First-principles data

amorphous SiO2 with 4.1 OH per nm², reaction O-H* + SiH(NMe2)3 → O-Si(NMe2)3* + H2 (first ligand exchange), 1.45 nm² cell
functional: HSE06-D3(BJ)//r2SCAN+rVV10
remark: r2SCAN+rVV10 missed its lab check on barriers; one patch of a glass that a learned potential made
activation barrier (from the adsorbed state): 1.87 eV
transition-state energy (relative to the separated reactants): 0.53 eV
reverse barrier (from the adsorbed products): 2.15 eV

F-covered Si(001)-2×1, reaction H2(g) + F* → H* + HF(g) (exchange with a surface group; the two bonds swap partners) at a surface Si atom, 2.36 nm² cell
functional: HSE06-D3(BJ)//r2SCAN+rVV10
remark: not checked against measurements
activation barrier (from the adsorbed state): 2.05 eV
transition-state energy (relative to the separated reactants): 1.98 eV
reverse barrier (from the adsorbed products): 1.53 eV
overall barrier (largest rise from any state to a later one, desorption included): 2.05 eV